Calculated properties

We ran r2SCAN+rVV10 on BaSiTeO6 in P312 and found that its volume is 13.8 Å³/atom.